Calculated properties

| Crystal | Space group | Theory | Remark | Result |
|---|---|---|---|---|
| MoTiN2 | No. 174 | r2SCAN | doubtful: it includes the strain energy of another functional's geometry | ΔH_f -1.25 eV/atom |
| Bi5Sb3Se12 | No. 6 | r2SCAN+D3(BJ) | - | shortest bond length from Se to its first coordination sphere 2.611 Å; longest Se–X distance (X = first-shell neighbor) 3.200 Å |
| VWO4 | No. 65 | PBE | - | electronic DOS in a window of about ±0.2 eV centered on the Fermi energy 0.443 states/eV per atom; spin polarization around the Fermi energy 58.85 %; highest spin moment of any atom 1.676 μB |
| SrBeO2 | Cmcm | MACE-MPA-0 (machine-learned potential) | - | frequency of the highest optical mode at Γ in the computed cell 894.4 cm⁻¹ |